{"compound": "a Si dangling bond (backed by two O and one Si) with added SH near the interface of SiO2 on Si(110)", "system": "1.4 Å into the amorphous SiO2 from interface 1", "method": "r2SCAN", "remark": "one site in one model; shallow levels aren't counted; a lower structure may be missing", "stable charge across the gap of Si [e]": 0.00}